Q: What does r2SCAN give for Ca3Zn3Al10Te20 (P1)?
A: The ΔE_f is -0.73 eV/atom.

Task: estimate the r2SCAN+rVV10 result for Co2Ga2Rh3Te8 (P-3m1).
Answer: ΔE_f -0.26 eV/atom